Simulation summary

According to r²SCAN, Y2MgCu2 (P4/mbm, no. 127) has an interband ε2 (3 eV) of 9.8 and an interband ε2 (5 eV) of 5.8.
At the r²SCAN level, LaNiCu2 (Cmcm, no. 63) shows an interband ε2 (3 eV) of 14 and an interband ε2 (5 eV) of 6.3.